PBEsol run on Mg₅ZnO₆ (space group C2/m), (100) facet, 19.0 Å thick finished: ionization potential = 5.0 eV
PBE run on L12-ordered Pt₃Ni, neutral vacant Ni site, Pt-rich limit, 32-atom supercell finished: defect formation energy = 0.6 eV
LDA run on C15 LaRu₂ (space group Fd3̄m), neutral Ru-on-La antisite defect, Ru-rich limit, 24-atom supercell finished: defect formation energy = 2.7 eV
PBEsol+D3 run on HgMgSe2 (space group P63mc), Sb substituting for Se (next to 1 Hg and 3 Mg), 1 in 16 (remark: doubtful: the moment doesn't fit the electron count, so bands are partly filled on this k-mesh) finished: net spin moment of the cell = 0.772 μB, largest spin moment on one atom = 0.372 μB
LDA run on Na3As-type trisodium antimonide, (101̄0) facet, 4.6 Å thick finished: calculated band gap = 0.4 eV [experimental value: Na3Sb (hexagonal, Na3As type, P63/mmc): band gap 1.1 eV (n-type)]
LDA run on hexagonal diamond (carbon), (0001) facet, slab thickness 10.4 Å, H-passivated (remark: doubtful: it includes the strain energy of another functional's geometry) finished: surface energy relative to the bulk and H2 molecules = -1.125 J/m²
PBE run on Ti2NCl (space group P-6m2), (11-20) surface, 4.5 Å film finished: surface energy = 0.9 J/m²
PBE+D3(BJ) run on InGaS₂ (space group R3m), nanosheet, thickness 1 layer finished: mean distance to the nearest neighbour = 2.448 Å, height between the outermost atoms = 4.951 Å, lattice constant a = 3.725 Å